Computed values

DFT (r2SCAN) run on strontium rhodium oxide Sr3RhO5 (No. 15) finished: density = 5.65 g/cm³, energy above competing phases = 35 meV/atom, cohesive energy = 5.14 eV/atom, states at Fermi level = 0.28 per eV per atom
DFT (r2SCAN) run on Mg-Pt-Sn compound MgPtSn2 (No. 5) finished: density = 8.57 g/cm³, energy above competing phases = 126 meV/atom, cohesive energy = 3.90 eV/atom, states at Fermi level = 0.35 per eV per atom